Calculated properties

Task: estimate the DFT-r2SCAN result for Se incorporated on the Te sublattice in Y₂BiTe (space group R3̄m) (substituted fraction x = 1/7).
Answer: substitution energy -0.7 eV

Task: estimate the DFT-PBEsol result for In incorporated on the Mo sublattice (3-fold site) in HfMoCN (space group P31m) (substituted fraction x = 1/9).
Answer: density of states within about 0.4 eV of the Fermi level 0.335 states/eV per atom

Q: What does DFT-PBEsol give for a V₂MoAu(110) slab (space group P4/mmm) (film 11.0 angstroms in thickness)?
A: The computed band gap is 0.0 eV.

Q: What does r2SCAN+D3(BJ) give for MgBi₂F₁₂ (space group P1̄)?
A: The computed smallest direct gap is 3.204 eV.

Task: estimate the DFT-PBEsol result for the (10-10) surface of ScTiIr (space group P-62m) (3.8 Å film).
Answer: density of states within about 0.2 eV of the Fermi level 1.178 states/eV per atom

Task: estimate the r2SCAN+SOC result for the (110) surface of AuCu2Zn (space group Pmmm) (17.4 Å film).
Answer: work function 4.9 eV

Task: estimate the OFR2 result for SrPd4Si (space group Pmma).
Answer: density of states within about 0.4 eV of the Fermi level 0.352 states/eV per atom

Task: estimate the HSE06+D3(BJ) result for a two-dimensional (2D) nanosheet of ordered Zr₀.₂₅Ti₀.₇₅Te₂ (space group R3̄m) (2L) (remark: doubtful).
Answer: density of states within about 0.2 eV of the Fermi level 0.195 states/eV per atom